According to r2SCAN, hexagonal Hf3Al3C5 in No. 194 has an atomic volume of 11.8 Å^3/atom.
According to PBE, TaNbC2 in Cm (-4.5% uniaxial strain along [100]) has an atomic volume of 11.0 Å^3/atom.
According to PBEsol, elpasolite Cs2KInF6 in No. 225 (+4.5% shear strain between [110] and [001]) has a total energy per atom referenced to zero strain of 1.473 meV per atom and a shear stress of 0.526 GPa.
According to PET-OMat-S (machine-learned potential), rhombohedral PtNi3Al4 in No. 146 has a formation energy from the elements of -0.74 eV atom⁻¹.
At the RPBE level, trigonal FeRhNi2 in No. 156 shows a formation energy from the elements of 0.03 eV atom⁻¹.
At the LAK level, orthorhombic CsRbPt3S4 in No. 63 (remark: doubtful: it includes the strain energy of another functional's geometry) shows a formation energy from the elements of -0.97 eV atom⁻¹.
According to PBEsol, monoclinic MgZnO2 in No. 8 (+0.5% biaxial strain in the (010) plane) has a CBM effective mass of 0.26 m_0.
At the PBE level, monoclinic In4GaPSb4 in No. 8 (+1% biaxial strain in the (010) plane) shows an atomic volume of 33.3 Å^3/atom.